First-principles data

The reaction [CH2O3S]H* + RuO4 → [CH2O3S]ORuO2(OH)* at a full inhibitor layer of methanesulfonic acid (bound by MeSO3H + OH* → CH3SO3* + H2O; 3.4 per nm²), less one molecule per cell, on a-SiO2 with an OH site density of 4.1 sites/nm² (1.45 nm² cell) was studied in r²SCAN+rVV10 (remark: not checked against measurements; an unconfirmed saddle; one patch of a glass that a learned potential made; the slab has a lower form), where its transition-state energy (relative to the separated reactants) equals 0.85 eV and its activation barrier (from the adsorbed state) equals 1.47 eV.